Relaxed structures from a DFT study of these cases:
- Nb in place of one Ru atom in the top plane of the Ru(10-10) surface
- Nb in place of one Ru atom 0.7 Å below the Ru(10-10) surface
- Nb in place of one Ru atom 3.0 Å below the Ru(10-10) surface
- Nb in place of one Ru atom 4.6 Å below the Ru(10-10) surface

They can include metastable forms, forms that only their symmetry keeps from distorting, and reference structures, such as a clean host or a free molecule. Many lattices were held, and may come from another functional. Learned potentials proposed many of the starting structures, and made any amorphous part.

A slab (1 Nb and 59 Ru atoms), relaxed in rev-vdW-DF2 with the first 18 atoms held:
60
Lattice="8.127 0 0 0 8.5463 0 0 0 23.7" pbc="T T F"
Ru 1.355 1.068 5.5
Ru 4.064 1.068 5.5
Ru 6.772 1.068 5.5
Ru 1.355 5.341 5.5
Ru 4.064 5.341 5.5
Ru 6.772 5.341 5.5
Ru 0 3.205 6.282
Ru 2.709 3.205 6.282
Ru 5.418 3.205 6.282
Ru 0 7.478 6.282
Ru 2.709 7.478 6.282
Ru 5.418 7.478 6.282
Ru 0 1.068 7.846
Ru 2.709 1.068 7.846
Ru 5.418 1.068 7.846
Ru 0 5.341 7.846
Ru 2.709 5.341 7.846
Ru 5.418 5.341 7.846
Ru 1.354 3.205 8.599
Ru 4.063 3.205 8.596
Ru 6.773 3.205 8.596
Ru 1.354 7.478 8.605
Ru 4.066 7.478 8.593
Ru 6.77 7.478 8.593
Ru 1.354 1.07 10.179
Ru 4.064 1.069 10.177
Ru 6.771 1.069 10.177
Ru 1.354 5.34 10.179
Ru 4.064 5.341 10.177
Ru 6.771 5.341 10.177
Ru 0.004 7.478 10.941
Ru 2.705 7.478 10.941
Ru 2.711 3.205 10.952
Ru 5.418 3.205 10.954
Ru 8.125 3.205 10.952
Ru 5.418 7.478 10.966
Ru 2.71 1.065 12.536
Ru 8.125 1.065 12.536
Ru 2.71 5.346 12.536
Ru 8.125 5.346 12.536
Ru 5.417 1.067 12.554
Ru 5.417 5.343 12.554
Ru 1.354 3.206 13.299
Ru 4.064 3.205 13.309
Ru 6.771 3.205 13.308
Ru 1.354 7.479 13.303
Ru 4.084 7.478 13.303
Ru 6.75 7.478 13.303
Ru 1.354 1.075 14.854
Ru 4.069 1.065 14.857
Ru 6.767 1.065 14.857
Ru 1.354 5.336 14.854
Ru 4.068 5.346 14.858
Ru 6.767 5.346 14.857
Ru 5.418 3.205 15.538
Ru 0.013 3.205 15.554
Ru 2.695 3.205 15.554
Ru 0.072 7.478 15.56
Ru 2.636 7.479 15.56
Nb 5.418 7.478 15.682

A slab (1 Nb and 59 Ru atoms), relaxed in rev-vdW-DF2 with the first 18 atoms held:
60
Lattice="8.127 0 0 0 8.5463 0 0 0 23.7" pbc="T T F"
Ru 1.355 1.068 5.5
Ru 4.064 1.068 5.5
Ru 6.772 1.068 5.5
Ru 1.355 5.341 5.5
Ru 4.064 5.341 5.5
Ru 6.772 5.341 5.5
Ru 0 3.205 6.282
Ru 2.709 3.205 6.282
Ru 5.418 3.205 6.282
Ru 0 7.478 6.282
Ru 2.709 7.478 6.282
Ru 5.418 7.478 6.282
Ru 0 1.068 7.846
Ru 2.709 1.068 7.846
Ru 5.418 1.068 7.846
Ru 0 5.341 7.846
Ru 2.709 5.341 7.846
Ru 5.418 5.341 7.846
Ru 1.355 3.205 8.6
Ru 4.064 3.206 8.595
Ru 6.772 3.206 8.595
Ru 1.355 7.478 8.6
Ru 4.064 7.477 8.594
Ru 6.772 7.477 8.594
Ru 1.355 1.068 10.184
Ru 4.065 1.068 10.172
Ru 6.772 1.068 10.172
Ru 1.355 5.341 10.182
Ru 4.063 5.341 10.178
Ru 6.773 5.341 10.178
Ru 0.002 3.204 10.955
Ru 2.708 3.204 10.955
Ru 5.418 3.205 10.952
Ru 0.002 7.479 10.955
Ru 2.707 7.479 10.955
Ru 5.418 7.477 10.952
Ru 2.723 1.068 12.529
Ru 5.419 1.068 12.537
Ru 8.114 1.068 12.529
Ru 2.719 5.341 12.539
Ru 5.418 5.341 12.533
Ru 8.118 5.341 12.539
Ru 1.355 3.199 13.317
Ru 4.054 3.2 13.317
Ru 6.783 3.2 13.318
Ru 1.355 7.483 13.317
Ru 4.054 7.482 13.317
Ru 6.783 7.482 13.317
Ru 1.355 5.341 14.842
Ru 4.082 5.341 14.839
Ru 6.755 5.341 14.839
Nb 1.355 1.068 14.923
Ru 4.07 1.068 14.877
Ru 6.767 1.068 14.877
Ru 5.419 3.192 15.557
Ru 2.742 3.269 15.587
Ru 8.097 3.269 15.588
Ru 2.741 7.413 15.587
Ru 8.097 7.413 15.587
Ru 5.419 7.49 15.557

A slab (1 Nb and 59 Ru atoms), relaxed in rev-vdW-DF2 with the first 18 atoms held:
60
Lattice="8.127 0 0 0 8.5463 0 0 0 23.7" pbc="T T F"
Ru 1.355 1.068 5.5
Ru 4.064 1.068 5.5
Ru 6.772 1.068 5.5
Ru 1.355 5.341 5.5
Ru 4.064 5.341 5.5
Ru 6.772 5.341 5.5
Ru 0 3.205 6.282
Ru 2.709 3.205 6.282
Ru 5.418 3.205 6.282
Ru 0 7.478 6.282
Ru 2.709 7.478 6.282
Ru 5.418 7.478 6.282
Ru 0 1.068 7.846
Ru 2.709 1.068 7.846
Ru 5.418 1.068 7.846
Ru 0 5.341 7.846
Ru 2.709 5.341 7.846
Ru 5.418 5.341 7.846
Ru 1.355 3.204 8.596
Ru 4.063 3.205 8.599
Ru 6.772 3.204 8.596
Ru 1.355 7.479 8.596
Ru 4.063 7.478 8.599
Ru 6.772 7.478 8.596
Ru 1.372 1.069 10.169
Ru 4.063 1.068 10.184
Ru 6.755 1.068 10.169
Ru 1.371 5.342 10.182
Ru 4.063 5.342 10.182
Ru 6.756 5.341 10.182
Ru 0 3.227 10.941
Ru 0 7.456 10.941
Ru 2.703 3.202 10.965
Ru 5.423 3.202 10.965
Ru 2.703 7.481 10.965
Ru 5.423 7.481 10.965
Ru 2.728 1.068 12.545
Ru 5.398 1.068 12.546
Ru 2.713 5.342 12.533
Ru 5.413 5.341 12.533
Nb -0.001 1.068 12.566
Ru -0.001 5.341 12.55
Ru 1.362 3.228 13.333
Ru 4.063 3.204 13.325
Ru 6.763 3.228 13.334
Ru 1.362 7.455 13.333
Ru 4.063 7.48 13.325
Ru 6.763 7.455 13.333
Ru 1.351 1.068 14.909
Ru 4.063 1.068 14.87
Ru 6.774 1.068 14.91
Ru 1.354 5.341 14.878
Ru 4.062 5.342 14.866
Ru 6.769 5.341 14.879
Ru 2.718 3.212 15.575
Ru 5.406 3.212 15.575
Ru 8.125 3.217 15.561
Ru -0.001 7.466 15.56
Ru 2.718 7.471 15.575
Ru 5.406 7.471 15.575

A slab (1 Nb and 59 Ru atoms), relaxed in rev-vdW-DF2 with the first 18 atoms held:
60
Lattice="8.127 0 0 0 8.5463 0 0 0 23.7" pbc="T T F"
Ru 1.355 1.068 5.5
Ru 4.064 1.068 5.5
Ru 6.772 1.068 5.5
Ru 1.355 5.341 5.5
Ru 4.064 5.341 5.5
Ru 6.772 5.341 5.5
Ru 0 3.205 6.282
Ru 2.709 3.205 6.282
Ru 5.418 3.205 6.282
Ru 0 7.478 6.282
Ru 2.709 7.478 6.282
Ru 5.418 7.478 6.282
Ru 0 1.068 7.846
Ru 2.709 1.068 7.846
Ru 5.418 1.068 7.846
Ru 0 5.341 7.846
Ru 2.709 5.341 7.846
Ru 5.418 5.341 7.846
Ru 1.35 3.205 8.584
Ru 4.063 3.205 8.605
Ru 6.777 3.205 8.584
Ru 1.35 7.478 8.575
Ru 4.064 7.478 8.608
Ru 6.777 7.478 8.575
Ru 1.366 1.094 10.173
Ru 4.063 1.071 10.19
Ru 6.76 1.094 10.173
Ru 1.365 5.316 10.174
Ru 4.062 5.34 10.191
Ru 6.76 5.316 10.173
Ru -0.001 3.205 10.968
Ru 2.712 3.205 10.985
Ru 5.413 3.205 10.985
Nb -0.001 7.478 10.968
Ru 2.726 7.479 10.969
Ru 5.399 7.479 10.969
Ru 2.699 1.065 12.552
Ru 5.426 1.065 12.552
Ru 8.126 1.089 12.583
Ru 2.699 5.347 12.552
Ru 5.426 5.346 12.552
Ru 8.126 5.322 12.583
Ru 1.372 3.206 13.332
Ru 4.062 3.206 13.326
Ru 6.752 3.206 13.332
Ru 4.062 7.479 13.331
Ru 1.36 7.479 13.358
Ru 6.763 7.479 13.358
Ru 1.356 1.071 14.888
Ru 4.061 1.07 14.883
Ru 6.767 1.071 14.888
Ru 1.355 5.34 14.888
Ru 4.061 5.342 14.884
Ru 6.767 5.34 14.889
Ru 2.708 3.206 15.573
Ru 5.413 3.206 15.573
Ru 8.125 3.206 15.571
Ru 2.722 7.479 15.587
Ru 5.403 7.479 15.586
Ru 8.125 7.479 15.587
